crystal, space group, functional, remark, net moment [μB/atom]
trigonal ordered VI0.25Br1.75, P3m1, r2SCAN+D3(BJ), not the ground state, 1.00